Simulation summary

gas-phase ion-pair dissociation e⁻ + MnOBr₂ → MnOBr⁺ (rearranged) + Br⁻ + e⁻ / ωB97M-V//ωB97X-D3(BJ) (remark: not checked against measurements) / thermochemical onset at 0 K: 8.28 eV
gaseous Ti(OEt)4, name: tetraethoxotitanium / ωB97M-V//ωB97X-D3(BJ) / Ti-centred 3d character of the orbital holding the additional electron in the structurally relaxed anion: 81 % / O-centred 2p character of the orbital holding the additional electron in the structurally relaxed anion: 8 % / contribution from outside the free atoms' occupied shells to the extra electron's orbital in the optimised anion: 8 % / r_rms of the extra electron's orbital in the relaxed anion: 1.2 Å
amorphous Al2O3 with 7.2 OH per nm², (dimethylamino)trimethylsilane adsorbed, 1.11 nm² cell, gas at 10 Pa / transition-state theory on r2SCAN+rVV10 (remark: not checked against measurements; one patch of a glass that a learned potential made; the slab has a lower form) / log10 of the equilibrium fractional coverage by the intact molecule at 250 °C, ignoring reactions: -5.9
molybdenum [Im3̄m], under (123)[111̄] shear, all other stress components relaxed / RPBE (remark: not checked against measurements) / engineering shear strain γ at the ideal shear strength: 24.5 %
gas-phase electron-impact dissociative ionization e + InH(OH₂) → In(OH₂)⁺ + H + 2e / CCSD(T)//ωB97X-D3(BJ) (remark: not checked against measurements) / thermochemical onset at 0 K: 7.62 eV
hydroxylated m-HfO₂(1̄11), OH_t = 2.3 nm⁻² and OH_br = 2.3 nm⁻² (t = terminal, br = bridging), reaction O-H* + SiMe3(NC4H8) → O-SiMe3* + pyrrolidine (first ligand exchange), in-plane supercell area 1.31 nm² / r2SCAN+rVV10 / transition-state interatomic distance of the H–N bond made in the reaction: 1.05 Å / transition-state interatomic distance of the Si–O bond made in the reaction: 2.47 Å / transition-state interatomic distance of the O–H bond broken in the reaction: 1.72 Å / transition-state interatomic distance of the Si–N bond broken in the reaction: 1.87 Å / minimum possible magnitude of the imaginary frequency at the saddle point: 93 cm-1
beta-Si3N4 [P63/m], C on N's site, charge 0, spin 1/2, on the N site with 3 Si at a mean 1.73 Å, about C3h symmetry / DD-PBE0 on HSE06 geometries / total carbon spin population: 0.73 electrons / total nitrogen spin population: 0.21 electrons / total silicon spin population: 0.06 electrons
anatase (titania), interstitial Ta / r2SCAN with HSE06 band edges (remark: a lower state may be missing; spin-orbit coupling matters here, and is left out; less sure for a partly filled d or f shell; an unsure finite-size correction; the host's gap is unsure) / (5+/3+) transition level above the valence band: 3.19 eV / (5+/3+) transition level below the conduction band: 0.44 eV
amorphous InGaZnO4, O atom (neighbours Ga at 1.85 Å (which has 4 O), Ga at 1.95 Å (5 O), In at 2.11 Å (4 O); 2.51 Å from the defect) at an O vacancy (charge +1; the missing O was bonded to 3 In and 1 Ga; nearest metals In at 2.1 Å, In at 2.2 Å, In at 2.3 Å, Ga at 2.3 Å and Ga at 3.3 Å) / LAK on r2SCAN geometries (remark: not checked against measurements; a learned potential made the glass; it may ionize in a larger cell; this form is never the stable one in HSE06) / ¹⁷O isotropic hyperfine coupling constant: -63.5 MHz / smallest-magnitude principal value of the ¹⁷O hyperfine tensor: -57.1 MHz / intermediate-magnitude principal value of the ¹⁷O hyperfine tensor: -57.3 MHz / principal ¹⁷O hyperfine coupling constant of largest magnitude: -76.1 MHz
reaction [HfF₄(OH)₂]²⁻ + HF ⇌ [HfF₅(OH)]²⁻ + H₂O in aqueous solution / ωB97M-V/SMD//B3LYP-D4 with 12 explicit outer waters (remark: not checked against measurements, and ωB97M-V/SMD's mean absolute error on binding constants is 1.8 log units) / log K at 25 °C: 7.5 / Δ_rG⦵(25 °C): -42.6 kJ mol⁻¹
NO adsorbed on Al/Co-terminated CoAl(110) / rev-vdW-DF2 / nearest surface Co distance from adsorbate N: 1.82 Å / adsorbate N–O bond length: 1.21 Å
interstitial Mo inside the layer in free-standing monolayer 2H-MoTe2 / dielectric-dependent range-separated hybrid r2SCAN (remark: a charge is only barely stable) / favoured charge state q for E_F in the middle of the gap: 0.00 e / highest stable charge state: 2 e / lowest thermodynamically stable charge state: -1 e
amorphous oxide with a metal composition of In:Ga:Zn = 1:1:2, Zn atom (bonded to 5 O at 2.05 to 2.31 Å), quenched structure 5, no defects / LAK on r2SCAN geometries (remark: such values missed their lab check; a learned potential made the glass) / C_Q (e²qQ/h) of ⁶⁷Zn: -14.7 MHz
amorphous In-Ga-Zn oxide (In:Ga:Zn = 5:1:6), O atom (bonded to 4 In; 2.32 Å from the defect) at interstitial H (charge +1; as a hydroxyl; nearest metals Zn at 2.3 Å, Zn at 2.5 Å, In at 2.5 Å, In at 2.7 Å and In at 2.9 Å) / LAK on r2SCAN geometries (remark: such values missed their lab check; a learned potential made the glass) / oxygen-17 quadrupolar coupling C_Q: 1.63 MHz
t-Hf₀.₅Zr₀.₅O₂:Er (P42/nmc) with 6.25% Er on the cation sublattice and 1.56% charge-compensating V_O on the O sublattice, -2% biaxial strain relative to the polar phase's (111) plane, lowest-energy orientation for this phase, one Hf₁₅Zr₁₅Er₂O₆₃ SQS cell / DFT-LDA (remark: not checked against measurements) / mean electronic dielectric constant: 5.33
H-transfer step from adsorbed CH₃CHC(C)O to the Ru(101̄5) surface, CH₃CHC(C)O* → CH₂CHC(C)O* + H* / optB88-vdW//rev-vdW-DF2 (remark: the same calculation in rev-vdW-DF2 missed its lab check) / energy barrier for the surface reaction from the adsorbed initial state: 0.52 eV
Al(CH₃CH(CH₂)CH₃)2/RuAl(100) (Al-terminated) / RPBE//rev-vdW-DF2 (remark: the same calculation in rev-vdW-DF2 missed its lab check) / formation energy w.r.t. Al(s) + CH₄(g) + H₂(g): 6.76 eV
formation of the IrH(CO)⁻ product ion from gas-phase IrH(CO)₂⁻ by CO loss / ωB97M-V//ωB97X-D3(BJ) (remark: not checked against measurements; includes a large, rough spin-orbit shift) / 0 K dissociation energy: 1.49 eV
gaseous Si(OEt)2, name: diethoxosilicon / CCSD(T)//ωB97X-D3(BJ) (remark: not checked against measurements; more diffuse functions might bind the anion more; the ion is at best metastable) / AEA: -0.22 eV / vertical detachment energy (VDE) of the anion: 0.10 eV
the gas-phase dissociation ZrCl2Br2 → ZrCl2Br + Br / CCSD(T)//ωB97X-D3(BJ) (remark: not checked against measurements) / bond cleavage energy at 0 K: 4.19 eV
AlH₃Cl* → AlH₃* + Cl* on the Al-terminated θ-CuAl₂(001) surface / optB88-vdW//rev-vdW-DF2 (remark: the same calculation in rev-vdW-DF2 missed its lab check) / energy barrier for the surface reaction from the adsorbed initial state: 0.32 eV
Ge₄SSe₃ [P1̄], F replacing S, chemically ordered alloy / DD-RSH-CAM (remark: this method missed its lab check) / maximum stable charge state: 1 e / lowest stable defect charge state: -1 e
solid Zn(tmeda)Cl2, molecular crystal, SG P21/c, 4 f.u./primitive cell / rev-vdW-DF2 / average zinc–chlorine bond length: 2.230 Å / average zinc–nitrogen bond length: 2.114 Å / shortest intermolecular Cl···H distance: 2.70 Å / nearest H–H distance between neighbouring molecules: 2.25 Å / shortest intermolecular Cl···C distance: 3.57 Å
ZB indium(III) phosphide, Fe replacing In, neutral charge state, spin moment 5 μ_B, defect density 1×10²⁰ cm⁻³ / PBEsol (partly with r2SCAN force constants) + T-matrix and Boltzmann transport (remark: the same calculation in r2SCAN missed its lab check; leaves out scattering by the defect's spin or reorientation) / phonon thermal conductivity at 300 K with mean free paths limited to 20 nm by boundary scattering: 3.64 W m⁻¹ K⁻¹ / phonon thermal conductivity at 300 K with mean free paths limited to 100 nm by boundary scattering: 8.13 W m⁻¹ K⁻¹ / phonon thermal conductivity at 300 K with mean free paths limited to 1000 nm by boundary scattering: 17.2 W m⁻¹ K⁻¹